Calculations on a vanadium-for-Al substitution in monoclinic Al5P3Te3 (Cc) with derived from HSE06, and from the study of a defect (r2SCAN, against HSE06's band edges) yield an energy separation between the vanadium acceptor level and the closer band edge of 0.23 eV.